Simulation summary

Compound & Space group & System & Method & Result \\
\hline
cubic Zr$_3$Fe$_3$C (zirconium iron carbide) & Fd$\bar{3}$m & - & DFT-PBE & V/N 15 Å³/atom \\
trigonal ZrSSe & P3m1 & on the lattice of SnSSe & PBE+D3(BJ) & nearest-neighbor distance averaged over all atoms 2.631 Å; average distance from the Zr site to its 6 nearest neighbors 2.631 Å \\
rhombohedral BiSb$_3$Te$_6$ & R3m & +0.5% uniaxial strain along [1-100] & SevenNet-l3i5+D3(BJ) (machine-learned potential) & strain energy per atom 0.087 meV per atom; uniaxial normal stress (compression negative) 0.171 GPa \\
cubic Ba$_6$SnPbO$_2$ (barium tin lead oxide) & Fm$\bar{3}$m & - & DFT (LDA) & calculated band gap 0.0 eV \\